Calculated properties

Q: What does r²SCAN give for orthorhombic SnAg$_2$BaSe$_4$ (I222)?
A: The ΔE$_f$ is -0.88 eV atom⁻¹.

Task: estimate the HSEsol result for orthorhombic PtNa$_2$S$_2$ (Cmc2$_1$).
Answer: ΔE$_f$ -1.02 eV atom⁻¹